DFT results

With MACE-MPA-0 (machine-learned potential), we obtain for a Ni-on-Ir substitution (NiIr) in Al3 Ir1 (space group Pm-3m, cubic) (1 of 8 replaced) a substitution energy E<sub>sub</sub> of 0.91 eV. With r2SCAN, we obtain for the Al4 C2 Si1 (11-20) surface (space group R-3m, rhombohedral) (slab thickness = 3.6 Å) a calculated VBM–CBM gap of 0.96 eV. Calculations on the (11-20) surface of HfZrC2 (space group R-3m) (6.6 Å film) with PBE (remark: doubtful) yield a density of electronic states g(E) within roughly 0.2 eV on either side of the Fermi level of 0.242 states/eV per atom. With PBEsol, we obtain for a neutral Al interstitial in Ga3AlN4 (space group P3m1) (32-atom cell) a largest displacement of a host atom of 1.471 Å. With r2SCAN, we obtain for the Al1 As1 Mn2 (100) surface (space group P2<sub>1</sub>, monoclinic) (slab thickness = 14.1 Å) a magnetization M of 1.36 μB/atom. With PBE+D3(BJ), we obtain for a neutral Sb antisite on the Bi site (SbBi) in Bi1 S1 Sb1 Te2 (space group R3m, rhombohedral) (pure-element reservoirs, 35-atom supercell) a formation energy E<sub>f</sub> of 0.27 eV. With PBEsol, we obtain for a Bi-on-Re substitution (BiRe) in a sheet of Re1 S4 Ti1 (in-plane strain ε<sub>xx</sub> = ε<sub>yy</sub> = -0.75%, 16.7% Bi) (remark: doubtful: the average over energy may be far from the value at the Fermi level itself, and can even change the other way) a density of electronic states g(E) within roughly 0.4 eV on either side of the Fermi level of 0.333 states/eV per atom. With PBE, we obtain for a neutral missing O atom (VO) in Li1 Ni1 O1 S1 (space group P3m1, trigonal) (36-atom host supercell) a density of electronic states g(E) within roughly 0.4 eV on either side of the Fermi level of 0.430 states/eV per atom, a spin polarization near E<sub>F</sub> of 30.78 %, a net magnetic moment of the simulation cell (spin only) of 6.745 μB and a highest spin moment of any atom of 0.762 μB.